Computed values

Q: What does DFT (PBEsol) give for Zn/Sb co-substituted rutile TiO2 (2 Zn and 4 Sb per 12 f.u., each replacing one Ti) (lowest arrangement found, stress-free, space group Cmmm) (remark: not checked against measurements)?
A: The lowest zone-center optical phonon (36-atom cell, no LO-TO splitting) is 89 cm-1 and the highest zone-center optical phonon (36-atom cell, no LO-TO splitting) is 786 cm-1.